1. an O vacancy near the interface of HfO2/SiO2 on Si(001), 0.1 Å into the amorphous SiO2 from interface 2, the first interface of SiO2 with HfO2, at a site bonded to 2 Hf + 1 Si: HISS (remark: one site in one model; shallow levels aren't counted) stable defect charge at EF − EV = 0, with EV that of Si 2 e, most stable charge state for a Fermi level at the Si conduction-band edge 0.00 e
2. SiO2 on Si(001) (model 2), Si dangling bond (backed by three Si, a model of the Pb1 centre) near the interface, 1.1 Å into the Si from interface 2: HISS (remark: one site in one model; shallow levels aren't counted) stable defect charge at EF − EV = 0, with EV that of Si 1 e, most stable charge state for a Fermi level at the Si conduction-band edge 0.00 e
3. N dangling bond (backed by two Si) near the interface of Si3N4 on Si(111), 0.8 Å into the amorphous Si3N4 from interface 1: TASK (remark: one site in one model; shallow levels aren't counted) stable defect charge at EF − EV = 0, with EV that of Si 0.00 e, most stable charge state for a Fermi level at the Si conduction-band edge -1 e
4. N on Si's site near the interface of Al2O3 on Si(001), 3.5 Å into the Si from interface 1, the upper (001) face of Si against Al2O3: TASK (remark: one site in one model; shallow levels aren't counted; includes a wider rearrangement of the stack) stable defect charge at EF − EV = 0, with EV that of Si 1 e, most stable charge state for a Fermi level at the Si conduction-band edge -1 e
5. an N vacancy near the interface of Si4O5N2 on Si(001), 3.4 Å into the amorphous Si4O5N2 from interface 1, at a site bonded to 3 Si: DFT (r2SCAN) (remark: one site in one model; shallow levels aren't counted; the defect moves or rebonds away from this site; includes a wider rearrangement of the stack) stable defect charge at EF − EV = 0, with EV that of Si 1 e, most stable charge state for a Fermi level at the Si conduction-band edge -1 e
6. near-interfacial oxygen vacancy in the Si2N2O/Si(001) system, 2.8 Å into the amorphous Si2N2O from interface 2, at a site bonded to 2 Si: hybrid DFT (HSE06) (remark: one site in one model; shallow levels aren't counted) stable defect charge at EF − EV = 0, with EV that of Si 2 e, most stable charge state for a Fermi level at the Si conduction-band edge 0.00 e
7. an O vacancy near the interface of Hf0.5Zr0.5O2/SiO2 on Si(001), 2.8 Å into the amorphous Hf0.5Zr0.5O2 from interface 3, the second interface of SiO2 with Hf0.5Zr0.5O2, at a site bonded to 1 Hf + 3 Zr: DFT (r2SCAN) (remark: one site in one model; shallow levels aren't counted; the defect moves or rebonds away from this site; a lower structure may be missing) stable defect charge at EF − EV = 0, with EV that of Si 2 e, most stable charge state for a Fermi level at the Si conduction-band edge 0.00 e
8. near-interfacial oxygen vacancy in the HfO2/Si(001) system, 6.5 Å into the amorphous HfO2 from interface 1, the upper (001) face of Si against HfO2, at a site bonded to 3 Hf: DFT (r2SCAN) (remark: one site in one model; shallow levels aren't counted; a lower structure may be missing) stable defect charge at EF − EV = 0, with EV that of Si 2 e, most stable charge state for a Fermi level at the Si conduction-band edge 1 e
9. undercoordinated Si atom with three Si neighbours near the interface of a ZrO2/SiO2 stack on Si(001), 0.7 Å into the Si from interface 4, the lower (001) face of Si against SiO2: hybrid DFT (HSE06) (remark: one site in one model; shallow levels aren't counted) stable defect charge at EF − EV = 0, with EV that of Si 0.00 e, most stable charge state for a Fermi level at the Si conduction-band edge -1 e